With r²SCAN, we obtain for Ta2Ti2VN5 (P-6m2) an electrical resistivity at 300 K of 85 uOhm cm. Calculations on TaRhSn (F-43m) with B1WC yield a computed lowest direct bandgap of 2.225 eV. Calculations on hexagonal Ta2GeB (P63/mmc) with HSE06 yield an average DOS within approximately ±0.2 eV of the Fermi level of 0.380 states/eV per atom. Calculations on hexagonal KBeP (P-6m2) with MS2 yield a volume per atom of 21 Å³/atom.